When NiSi2Se5F (Cmmm) is calculated with r2SCAN+rVV10, the formation energy from the elements is -0.67 eV/atom.

When Hf4Ta2ReC3N2 (P63/mmc, no. 194) is calculated with r²SCAN, the formation energy from the elements is -1.13 eV/atom.